When P substituting for Se (site 1 of 2) in monoclinic Hg7 Se2 Te5 (space group Cm) (1/6 substitution) is calculated with DFT-HSE06, the calculated occupied-unoccupied gap is 0.000 eV.

We ran DFT-HSE06 on a neutral vacant Ga site (site 1 of 2) in rhombohedral Al4 Ga2 In1 N7 (space group R3m) (simulation box of 42 atoms) and found that its calculated occupied-unoccupied gap is 0.775 eV, its total magnetic moment per cell is 3 μ_B and its maximum spin magnetic moment on a single atom is 0.597 μ_B.